First-principles data

When CH3* → CH2* + H* over Al/Ir-terminated IrAl(110) already carrying 7.8 CH3/nm² (slab cell with a surface area of 1.02 nm²) is calculated with optB88-vdW//rev-vdW-DF2 (remark: not checked against measurements), the reaction energy (each species adsorbed separately) is -0.20 eV.
We ran RPBE//r2SCAN+rVV10 on the etch step (*Si)3SiF + NF3(g) → (*Si)2SiF2 + *Si(NF2) (NF3 breaking the Si-Si back bond) on Si(111):F with one F per top Si (1.15 nm² slab cell) (remark: not checked against measurements; a ligand bridges two atoms, which the equation doesn't show; other bonds change too) and found that its reaction energy (from the separated reactants to the product) is 0.34 eV.